Na2BaO2 (P-3m1) (ion: Na, by: vacancy, directions: 1) was studied in a search for hops corrected in HSE06 (with a learned potential, which alone relaxed some or all structures), where its HSE06 hybrid-functional diffusion barrier of sodium vacancies along the easiest route equals 0.17 eV.